DFT results

Compound & Symmetry & Case & Theory & Result \\
\hline
HfRhP & P-62m, No. 189 & - & PBEsol+DMFT & maximum PM-phase persistent d-shell moment 0.069 μ_B; largest unscreened (instantaneous) d-shell local moment 1.195 μ_B; m*/m_band 1.066 \\
TiAg3 & P6_3/mmc, No. 194 & -2% (0001) biaxial strain & PBEsol+DMFT & maximum PM-phase persistent d-shell moment 0.853 μ_B; largest unscreened (instantaneous) d-shell local moment 1.843 μ_B; m*/m_band 1.666 \\
BaTiN2 & P4/nmm, No. 129 & - & PBEsol+DMFT & maximum PM-phase persistent d-shell moment 0.020 μ_B; largest unscreened (instantaneous) d-shell local moment 1.382 μ_B \\
α-TiAu & - & - & PBEsol+DMFT & maximum PM-phase persistent d-shell moment 0.091 μ_B; largest unscreened (instantaneous) d-shell local moment 1.658 μ_B; m*/m_band 1.153 \\
TaNi3 & P63/mmc & - & PBEsol+DMFT & maximum PM-phase persistent d-shell moment 0.035 μ_B; largest unscreened (instantaneous) d-shell local moment 1.035 μ_B; m*/m_band 1.174 \\
TaCoSi & Cmcm & - & PBEsol+DMFT & maximum PM-phase persistent d-shell moment 0.109 μ_B; largest unscreened (instantaneous) d-shell local moment 1.386 μ_B; m*/m_band 1.181 \\
nickel monogermanide (NiGe) & P2_13, No. 198 & - & PBEsol+DMFT & maximum PM-phase persistent d-shell moment 0.041 μ_B; largest unscreened (instantaneous) d-shell local moment 0.973 μ_B; m*/m_band 1.187 \\
Ti2Re & P-3m1, No. 164 & - & PBEsol+DMFT & maximum PM-phase persistent d-shell moment 0.122 μ_B; largest unscreened (instantaneous) d-shell local moment 1.623 μ_B; m*/m_band 1.126 \\